Simulation summary

tetragonal Sr4AgAu (space group P4/mmm, tetragonal), gold-197 Mössbauer spectra; r²SCAN; quadrupole splitting (Au) 0.44 mm/s; field gradient Vzz (Au) 4.12 ×10²¹ V/m²; field gradient's asymmetry (Au) 0.00
Ag4SiO4 (space group P42/n), Si vacancy; HSE (remark: further charges may be stable); transition level above valence band (+1/0) 0.62 eV; transition level below conduction band (+1/0) 1.23 eV; transition level above valence band (0/-2) 1.05 eV; transition level below conduction band (0/-2) 0.80 eV
cubic BaPt4Sn12 (space group Im-3, cubic); r²SCAN; field gradient Vzz (Pt) 3.64 ×10²¹ V/m²; field gradient's asymmetry (Pt) 0.00
monoclinic GaAl2As3 (space group Cc, monoclinic), interstitial Al, at the allowed chemical potentials that minimize its formation energy; r2SCAN with HSE06 band edges (remark: further charges may be stable); formation energy with Fermi level in mid gap 2.59 eV
monoclinic Ba2WO3F4 (space group Cc, monoclinic), Ba-site Pm, lattice site 4a (0 0.12 0), growth environment most favourable for its incorporation; r2SCAN with HSE06 band edges (remark: further charges may be stable); formation energy with Fermi level in mid gap -0.81 eV
tetragonal Ni2Rh4IrPt (space group P4/mmm, tetragonal); r2SCAN with spin–orbit coupling; orbital moments (spins along c, Rh) 0.043 μB; orbital moments (spins along c, Ir) 0.022 μB; orbital moments (spins along c, Pt) 0.053 μB; orbital moments (spins along [110], Rh) 0.049 μB; orbital moments (spins along [110], Ir) -0.008 μB; orbital moments (spins along [110], Pt) 0.015 μB
hexagonal Y6WBi2 (space group P-62m, hexagonal); r²SCAN; Curie temperature 85 K; mean field temperature 107 K; Curie Weiss temperature 107 K; magnon bandwidth 168 meV
Nb2IrAu (space group P4/mmm); r²SCAN; field gradient Vzz (Nb) 0.13 ×10²¹ V/m²; field gradient's asymmetry (Nb) 0.00; quadrupole coupling size (Nb) 0.970 MHz; highest NQR line (Nb) 0.162 MHz; field gradient Vzz (Ir) 0.26 ×10²¹ V/m²; field gradient's asymmetry (Ir) 0.00
HgInPSe (space group R3m), holes; HSE06 with spin–orbit coupling; Seebeck coefficient at 600 K (doping 1e+18 per cm³) 545 μV/K; Seebeck coefficient at 600 K (doping 1e+19 per cm³) 361 μV/K; Seebeck coefficient at 600 K (doping 1e+20 per cm³) 194 μV/K; Seebeck coefficient at 600 K (doping 1e+21 per cm³) 80 μV/K
BiInSe2 (space group R3m); r2SCAN+rVV10; rms displacement along one axis at 298 K (Bi) 0.113 Å; rms displacement along one axis at 298 K (In) 0.155 Å; rms displacement along one axis at 298 K (Se) 0.112 Å
Zr3Pt2AuZn3 (space group P-62m), 197Au Mössbauer spectrum; r²SCAN; quadrupole splitting (Au) 2.14 mm/s; field gradient Vzz (Au) 20.2 ×10²¹ V/m²; field gradient's asymmetry (Au) 0.00
orthorhombic BaCuPuSe3 (space group Cmcm, orthorhombic); r2SCAN+rVV10; band centre from the valence band top (filled shells, Pu 5f) -0.91 eV; electrons per atom (filled shells, Se 4p) 4.8; band centre from the valence band top (filled shells, Se 4p) -3.26 eV
tetragonal Ni2AuIn (space group I-4m2, tetragonal); r²SCAN; field gradient Vzz (Au) 7.60 ×10²¹ V/m²; field gradient's asymmetry (Au) 0.00; quadrupole coupling size (Au) 101 MHz; highest NQR line (Au) 50.3 MHz
NbSb2(20-1)/ZnAs(001) Schottky contact; r2SCAN+rVV10 with HSE06 band edges (remark: this method failed a lab check: a barrier's change between two metals on one substrate); electron barrier 0.75 eV; hole barrier 0.16 eV
Li2NbO3 (space group P-1); r²SCAN; bulk over shear modulus 1.47; longitudinal sound speed 7.34 km/s; transverse sound speed 4.38 km/s; mean sound speed 4.85 km/s; Debye temperature 685 K; minimum lattice thermal conductivity 2.0 W/(m K)
hcp Tb (space group P63/mmc); r2SCAN+D4; lattice constant a 3.623 Å; lattice constant c 5.704 Å [experimental value: a = 3.6, c = 5.67 Å (hcp (A3))]
rhombohedral Zr2Pt2Zn15 (space group R-3m, rhombohedral); r²SCAN; field gradient Vzz (Pt) -3.91 ×10²¹ V/m²; field gradient's asymmetry (Pt) 0.00
orthorhombic In7Sn5 (space group Pmm2, orthorhombic); r²SCAN; energy above hull 109 meV/atom
orthorhombic GeAsSe (space group Pnna, orthorhombic); r2SCAN+rVV10; rms displacement at 298 K (Ge, a) 0.095 Å; rms displacement at 298 K (Ge, b) 0.097 Å; rms displacement at 298 K (Ge, c) 0.131 Å; rms displacement at 298 K (As, a) 0.103 Å; rms displacement at 298 K (As, b) 0.106 Å; rms displacement at 298 K (As, c) 0.123 Å
anti-Ruddlesden–Popper Ca4Bi2O; r2SCAN with spin–orbit coupling (remark: The undoped crystal's own electrons and holes change the coefficient by 10 μV/K or more up to 10¹⁸ per cm³ at 900 K, and the second set's often at heavier doping and lower temperature too. Those values hang on the gap, and on giving electrons and holes the same relaxation time. r2SCAN usually makes a gap too narrow. HSE06 gives these bands a gap of 0.87 eV); undoped Seebeck coefficient (300 K) -46 μV/K; undoped Seebeck coefficient (600 K) -2 μV/K; undoped Seebeck coefficient (900 K) 10 μV/K
monoclinic gallium orthoniobate (space group C2/m, monoclinic), interstitial O, at the allowed chemical potentials that minimize its formation energy; r2SCAN with HSE06 band edges; formation energy with Fermi level at valence band top (charge +2) -0.09 eV
Ca2PtAu3Sn4 (space group P-4m2); r²SCAN; field gradient Vzz (Pt) -3.22 ×10²¹ V/m²; field gradient's asymmetry (Pt) 0.00
Mg2Mo3O8 (space group P63mc), Mo on Mg's site, site 2b at 1/3 2/3 0.44, in the growth that favours it most; r2SCAN with HSE06 band edges (remark: further charges may be stable); formation energy with Fermi level at valence band top (charge 0) 0.71 eV
bcc elemental sodium; MS2; longitudinal speed of sound 3.36 km/s; Debye temperature 154 K [experimental value: longitudinal speed of sound = 3310 m/s (293 K), Debye temperature = 156 K (referred to 0 K)]